{"formula": "MgTiIrPt", "sg": "I-4m2", "xc": "DFT-r2SCAN", "reflectance (450 nm) [%]": 51, "reflectance (550 nm) [%]": 53, "reflectance (633 nm) [%]": 53, "reflectance (650 nm) [%]": 54}
{"formula": "NiPdTaTe3", "sg": "P21/m", "xc": "r2SCAN+rVV10", "reflectance (450 nm) [%]": 42, "reflectance (550 nm) [%]": 41, "reflectance (633 nm) [%]": 40, "reflectance (650 nm) [%]": 40}
{"formula": "Mg1 Pd9 Ta2", "sg": "P4/mmm, no. 123", "xc": "DFT-r2SCAN", "reflectance (450 nm) [%]": 61, "reflectance (550 nm) [%]": 64, "reflectance (633 nm) [%]": 60, "reflectance (650 nm) [%]": 60}
{"formula": "Au4 Bi1 In2 Sn1", "sg": "Fmmm, no. 69", "xc": "DFT-r2SCAN", "reflectance (450 nm) [%]": 83, "reflectance (550 nm) [%]": 82, "reflectance (633 nm) [%]": 77, "reflectance (650 nm) [%]": 77}
{"formula": "La3CoBi", "sg": "I4/mcm", "xc": "r2SCAN+rVV10", "reflectance (450 nm) [%]": 47, "reflectance (550 nm) [%]": 45, "reflectance (633 nm) [%]": 41, "reflectance (650 nm) [%]": 41}
{"formula": "B3 Nb1 Y1", "sg": "P2₁/m, no. 11", "xc": "DFT-r2SCAN", "reflectance (450 nm) [%]": 43, "reflectance (550 nm) [%]": 51, "reflectance (633 nm) [%]": 53, "reflectance (650 nm) [%]": 53}
{"formula": "Cu1 In1 N2 Ti4", "sg": "P6̄m2, no. 187", "xc": "DFT-r2SCAN", "reflectance (450 nm) [%]": 50, "reflectance (550 nm) [%]": 50, "reflectance (633 nm) [%]": 50, "reflectance (650 nm) [%]": 50}
{"formula": "Ga2 O1 Sc4", "sg": "P2₁/m, no. 11", "xc": "DFT-r2SCAN", "reflectance (450 nm) [%]": 42, "reflectance (550 nm) [%]": 49, "reflectance (633 nm) [%]": 55, "reflectance (650 nm) [%]": 56}
{"formula": "Ag3 Bi1", "sg": "P6₃/mmc, no. 194", "xc": "DFT-r2SCAN", "reflectance (450 nm) [%]": 64, "reflectance (550 nm) [%]": 65, "reflectance (633 nm) [%]": 66, "reflectance (650 nm) [%]": 65}
{"formula": "Ag1 Ga1 Sc1", "sg": "Imm2, no. 44", "xc": "DFT-r2SCAN", "reflectance (450 nm) [%]": 41, "reflectance (550 nm) [%]": 49, "reflectance (633 nm) [%]": 57, "reflectance (650 nm) [%]": 57}
{"formula": "Ti2NbC", "sg": "R-3m", "xc": "DFT-r2SCAN", "reflectance (450 nm) [%]": 45, "reflectance (550 nm) [%]": 46, "reflectance (633 nm) [%]": 50, "reflectance (650 nm) [%]": 52}
{"formula": "Ag8 Mg3", "sg": "C2/m, no. 12", "xc": "DFT-r2SCAN", "reflectance (450 nm) [%]": 55, "reflectance (550 nm) [%]": 87, "reflectance (633 nm) [%]": 93, "reflectance (650 nm) [%]": 93}